At the DFT-PBEsol level, AlBN2 [P-4m2] (+1% biaxial strain in the (110) plane) (remark: without LO-TO splitting) shows a maximum zone-center phonon frequency (no LO-TO splitting) of 931 cm⁻¹.